{"compound": "GeSiO4", "space_group": "Cmmm", "system": "+1.6% biaxial strain in the (010) plane", "method": "HSE06+BSE", "n at 589 nm including e–h interaction": 1.959}
{"compound": "rock-salt MgSe", "method": "HSE06+BSE", "n at 589 nm including e–h interaction": 2.773, "measured": "refractive index 2.44 (rock salt, at 589 nm)"}
{"compound": "wurtzite AlN", "space_group": "P63mc", "system": "-0.8% biaxial strain in the (11-20) plane", "method": "HSE06+BSE", "n at 589 nm including e–h interaction": 2.203, "measured": "unstrained AlN (P63mc): refractive index 2.2"}
{"compound": "MgInAlS4", "space_group": "I-4", "method": "HSE06+BSE", "n at 589 nm including e–h interaction": 2.364}